First-principles data

When a surface Hf atom (bonded to 5 O, and to Cl of the adsorbate; 0.8 Å below the adsorbate-free surface's top heavy atom; Hf-O 1.98 to 2.53 Å, Hf-adsorbate Cl 2.57 Å) beside reacted BCl3 (split into BCl2 (on Hf and O) and Cl (on Hf)) on HfO2(001) (monoclinic, clean surface) (areal coverage of 0.95 per square nanometer) is calculated with PBEsol ΔSCF on r2SCAN+rVV10 geometries (remark: its lab check passed, but had no case like this; the surface is metastable, as it has a lower form; other products may be lower; less sure for a transition metal in a compound), the core-level Hf 4f7/2 binding-energy shift (relative to the substrate's own line) is -0.10 eV.